Calculated properties

Formula  Symmetry  Case  Functional  Remark  Substitutional energy [eV]
ZnCdTe2  P-4m2  mercury atom occupying a zinc lattice site (HgZn), on 1 of 8 sublattice sites  DFT-r2SCAN  -  0.73
Al4Ga3AgSr2  P-4m2  lithium atom occupying a silver lattice site (LiAg), on 1 of 4 sublattice sites  DFT-HSE06  -  0.16
Cu2Te2O5Cl2  P-4  fluorine atom occupying a chlorine lattice site (FCl), on 1 of 8 sublattice sites  r2SCAN+D4  not the ground state; doubtful: it includes the strain energy of another functional's geometry  -1.28
B5N4As  Imm2  Zn substituting for B (next to 3 N), 1 in 25  DFT (LDA)  doubtful: it includes the strain energy of another functional's geometry  2.31